Computed values

Sn<sub>2</sub>Ge<sub>3</sub>C (space group Imm2), (100) surface, 9.7 Å film; hybrid DFT (HSE06); theoretical smallest direct gap: 0.476 eV